First-principles data

## scandium gallium nitride Sc7Ga3N2 (space group Cmmm), neutral Ga-on-N antisite defect, 24-atom host supercell
HSE06 results
density of states within about 0.4 eV of the Fermi level: 0.461 states/eV per atom